PBEsol run on MgZrSb₂ [R3̄m, No. 166], (112̄0) facet, d_slab = 8.1 Å finished: ⟨dNN⟩ = 2.852 Å, film thickness (nucleus to nucleus) = 6.766 Å, closest atom–atom distance = 2.801 Å
PBE run on MgIn [P4/mmm], (110) surface, 11.6 Å film finished: ⟨dNN⟩ = 3.174 Å, film thickness (nucleus to nucleus) = 9.521 Å, closest atom–atom distance = 3.166 Å